First-principles data

According to r²SCAN+U shifted to the HSE06 gap, FeLiRb$_{2}$Cl$_{6}$ [Fm-3m, cubic] has a n$_{∞}$ of 1.82, an ε$_{inf}$ of 3.31, an index of refraction at 589 nm of 1.90, an Abbe number of 10, a direct absorption edge (α = 1 μm⁻¹) of 3.14 eV and a computed absorption onset relative to the band gap of 0.22 eV.

At the r2SCAN meta-GGA level, AlFe$_{6}$Ti$_{5}$ [Immm, orthorhombic] shows a C$_{11}$ of 353 GPa, a C$_{12}$ of 107 GPa, a C$_{13}$ of 161 GPa, a C$_{22}$ of 409 GPa, a C$_{23}$ of 105 GPa and a C$_{33}$ of 354 GPa.

According to r2SCAN meta-GGA, SnLa$_{2}$O$_{2}$Se$_{3}$ [Pnma, orthorhombic] has a computed smallest direct band-gap energy E$_{g}$,dir of 1.47 eV and a computed E$_{g}$^SOC of 1.34 eV.

At the r²SCAN+rVV10 level, tetragonal lead(II) oxide shows a valence-band separation E$_{v1}$ − E$_{v2}$ of 1.48 eV.

At the r²SCAN shifted to the HSE06 gap level, SnTi$_{3}$O$_{7}$ [P2$_{1}$/m, monoclinic] shows a refractive index (589 nm, nearly ⊥ ab plane) of 2.47, a b-axis refractive index at 589 nm of 2.54 and a refractive index at 589 nm in a direction 3° from the a axis of 2.59.

According to r2SCAN meta-GGA, AlHf$_{4}$GeN$_{2}$ [P-6m2, hexagonal] has a wavelength at the reflectance minimum of 540 nm and a reflectance at the dip minimum of 49 %.

At the r2SCAN meta-GGA level, FeRu$_{2}$Si [P4/mmm, tetragonal] shows a reflectance (λ = 450 nm) of 51 %, a reflectance (λ = 550 nm) of 57 %, a reflectance (λ = 633 nm) of 54 % and a reflectance (λ = 650 nm) of 53 %.

According to r2SCAN meta-GGA, AuPd$_{2}$Ni$_{3}$Se$_{8}$ [R3m, rhombohedral] has an orbital-resolved DOS at E$_{F}$ for Ni 3d (eV⁻¹ per Ni atom) of 0.43, an orbital-resolved DOS at E$_{F}$ for Pd 4d (eV⁻¹ per Pd atom) of 0.32, an orbital-resolved DOS at E$_{F}$ for Au 5d (eV⁻¹ per Au atom) of 0.22 and an orbital-resolved DOS at E$_{F}$ for Se 4p (eV⁻¹ per Se atom) of 0.44.

At the r2SCAN meta-GGA level, AlAu$_{6}$Y$_{2}$ [P-3m1, trigonal] shows a real part of the dielectric constant at a wavelength of 633 nm of -18 and an imaginary part of the relative permittivity at 633 nm of 14.

According to r2SCAN meta-GGA, Fe$_{2}$Cs$_{4}$O$_{5}$ [C2/c, monoclinic] has an average spin moment per Fe atom including induced moments of 4.74 μB.

At the r²SCAN+rVV10 level, InCd$_{2}$CuSe$_{4}$ [Cm, monoclinic] shows an orbital-resolved DOS at E$_{F}$ for Cu 3d (eV⁻¹ per Cu atom) of 0.019, an orbital-resolved DOS at E$_{F}$ for Cd 4d (eV⁻¹ per Cd atom) of 0.00, an orbital-resolved DOS at E$_{F}$ for In 5s (eV⁻¹ per In atom) of 0.00, an orbital-resolved DOS at E$_{F}$ for In 5p (eV⁻¹ per In atom) of 0.00 and an orbital-resolved DOS at E$_{F}$ for Se 4p (eV⁻¹ per Se atom) of 0.005.

According to r2SCAN meta-GGA, TaNb3N [P2/m] has a σ$_{abs}$/V for a small spherical nanoparticle in water at λ = 400–700 nm of 12 μm²/μm³ and a σ$_{abs}$/V for a small spherical nanoparticle in water at λ = 700–1350 nm of 3.9 μm²/μm³.

According to r2SCAN meta-GGA, ZrCa$_{6}$S$_{8}$ [Fm-3m, cubic] has a B/G of 1.46, a longitudinal wave velocity of 6.23 km/s, a shear-wave speed c$_{s}$ of 3.72 km/s, an average elastic wave velocity v$_{m}$ of 4.12 km/s, a Θ$_{D}$ of 425 K and a minimum lattice thermal conductivity of 0.91 W m⁻¹ K⁻¹.

According to r2SCAN meta-GGA, Cu$_{3}$NiLa$_{2}$Si$_{4}$ [P-4m2, tetragonal] has a La 5d PDOS per atom integrated over occupied states of 2.4, a barycentre of the filled part of the La 5d band referenced to the Fermi energy of -2.79 eV, a La 4f PDOS per atom integrated over occupied states of 0.2, a barycentre of the filled part of the La 4f band referenced to the Fermi energy of -2.10 eV, a Ni 3d PDOS per atom integrated over occupied states of 8.9 and a barycentre of the filled part of the Ni 3d band referenced to the Fermi energy of -1.93 eV.

At the r²SCAN+rVV10 level, C6H4N6O8Pb3 [C2/c] shows a Pb 6s PDOS per atom integrated over occupied states of 1.9, a Pb 6s-band center vs. VBM (occupied states) of -5.35 eV, a Pb 6p PDOS per atom integrated over occupied states of 1.0, a Pb 6p-band center vs. VBM (occupied states) of -3.18 eV, a C 2p PDOS per atom integrated over occupied states of 1.8 and a C 2p-band center vs. VBM (occupied states) of -6.91 eV.

At the r²SCAN shifted to the HSE06 gap level, AgHgPuO5 [C2/c] shows a n$_{∞}$ of 2.44, an ε$_{inf}$ of 5.95, an index of refraction at 589 nm of 3.01, an optical birefringence (λ → ∞) of 0.130, a birefringence Δn at 589 nm of 0.829 and a direct absorption edge (α = 1 μm⁻¹) of 1.91 eV.

At the r2SCAN meta-GGA level, CsLiN$_{2}$H$_{4}$ [P6$_{2}$22, hexagonal] shows a size of the Li NMR quadrupolar coupling C$_{Q}$ of 0.147 MHz, a highest ν$_{NQR}$(Li) of 0.078 MHz, an electric field gradient V$_{zz}$ at N of -7.83 ×10²¹ V/m², an asymmetry parameter of the electric field gradient at N of 0.74, a size of the N NMR quadrupolar coupling C$_{Q}$ of 3.87 MHz and a highest ν$_{NQR}$(N) of 3.62 MHz.

According to r2SCAN meta-GGA, Au$_{4}$Cs$_{5}$I [P4/mmm, tetragonal] has a valence-band separation E$_{v1}$ − E$_{v2}$ of 0.36 eV.

At the r2SCAN meta-GGA level, Ga$_{3}$Rh [P4$_{2}$/mnm, tetragonal] shows an average Bader volume per Rh atom of 18.4 Å³ and an average Bader volume per Ga atom of 16.9 Å³.

At the r2SCAN meta-GGA level, HfZr2Pt9 [P4/mmm] shows a CIE 1976 lightness of 79, an a* of 4, a yellowness (b*) of -3 and a CIE 1976 a,b chroma of 5.

At the r²SCAN+U+rVV10 level, MnMgCsCl$_{6}$ [C2, monoclinic] shows an average electron effective mass of 8.70 m₀.

At the r²SCAN+rVV10 level, Bi3AsS3 [P21/m] shows a Bi 6s PDOS per atom integrated over occupied states of 1.9, a Bi 6s-band center vs. VBM (occupied states) of -10.41 eV, a Bi 6p PDOS per atom integrated over occupied states of 2.3, an As 4s PDOS per atom integrated over occupied states of 1.7, an As 4s-band center vs. VBM (occupied states) of -10.23 eV and an As 4p PDOS per atom integrated over occupied states of 3.8.

According to r2SCAN meta-GGA, GaCuMn [P6$_{3}$/mmc, hexagonal] has an average Bader volume per Mn atom of 12.1 Å³, an average Bader volume per Cu atom of 14.0 Å³ and an average Bader volume per Ga atom of 15.1 Å³.

According to r2SCAN meta-GGA, Ca2MgRhO6 [P21/c] has an average volume per atom of 11.4 Å^3/atom.

At the r2SCAN meta-GGA level, MoNbZr$_{2}$C$_{4}$ [R3m, rhombohedral] shows an average Bader volume per Zr atom of 11.1 Å³, an average Bader volume per Nb atom of 11.0 Å³, an average Bader volume per Mo atom of 11.6 Å³ and an average Bader volume per C atom of 12.5 Å³.

At the r2SCAN meta-GGA level, CrCa$_{5}$N$_{5}$ [C2/m, monoclinic] shows a valence-band separation E$_{v1}$ − E$_{v2}$ of 0.91 eV.

According to r²SCAN+rVV10, CuBiO$_{2}$ [P2$_{1}$/m, monoclinic] has an electron m* at 5° relative to the a–b plane normal of 0.31 m₀, a conduction-band effective mass along b of 0.52 m₀ and an effective electron mass at 5° to the a direction of 0.58 m₀.

According to r2SCAN meta-GGA, ErB2C2 [No. 127] has an electric field gradient V$_{zz}$ at B of 1.41 ×10²¹ V/m², an asymmetry parameter of the electric field gradient at B of 0.25, a size of the B NMR quadrupolar coupling C$_{Q}$ of 1.38 MHz, a highest ν$_{NQR}$(B) of 0.698 MHz, an electric field gradient V$_{zz}$ at C of 1.79 ×10²¹ V/m² and an asymmetry parameter of the electric field gradient at C of 0.20.

According to r²SCAN+rVV10, SnAg$_{2}$BaSe$_{4}$ [I222, orthorhombic] has a hole effective mass along the b axis of 0.28 m₀, a m*$_{h}$,a of 0.34 m₀ and a m$_{h}$* along c of 0.69 m₀.

At the r2SCAN meta-GGA level, NiYSi$_{2}$ [R-3m, rhombohedral] shows a shear modulus of 73.0 GPa, an E-modulus of 184 GPa, a Poisson's ratio of 0.26, a ρ$_{calc}$ of 5.15 g/cm³, a bulk modulus of 124 GPa and a universal anisotropy factor A$_{U}$ of 1.3.

At the r²SCAN+rVV10 level, NaCl-type rubidium bromide shows an average electron effective mass of 0.38 m₀.

According to r2SCAN meta-GGA, HfYSi [P4/nmm, tetragonal] has a mean atoms-in-molecules (AIM) charge on Y of 1.57 e, a mean atoms-in-molecules (AIM) charge on Hf of 0.64 e and a mean atoms-in-molecules (AIM) charge on Si of -2.22 e.